Computed values

At the r2SCAN+rVV10 level, K3LuF6 [#206] shows a cell volume per atom of 19.1 Å3/atom.
According to r2SCAN, Be2In3Al2Si2N9 [#33] has a cell volume per atom of 10.8 Å3/atom.
At the r2SCAN level, TiTa3Ni12 [#42] shows a cell volume per atom of 11.9 Å3/atom.
According to r2SCAN+rVV10, Li2AgAsS4 [#82] has a cell volume per atom of 20.9 Å3/atom.